| Compound | System | Theory | Remark | C_Q (e²qQ/h) of ¹⁷O [MHz] |
|---|---|---|---|---|
| a-InGaZnO4 at a low density of 4.75 g/cm³ | O atom (bonded to 1 Ga and 2 Zn; 3.81 Å from the defect) at interstitial H (charge -1; as a hydroxyl; nearest metals Zn at 2.5 Å, In at 2.6 Å, Zn at 2.6 Å, In at 3.0 Å and Zn at 3.0 Å) | HSE06 on r2SCAN geometries | such values missed their lab check; a learned potential made the glass; it may ionize in a larger cell; metals trap two of the electrons, and in HSE06 such forms are almost never as stable as charge +1 | 5.42 |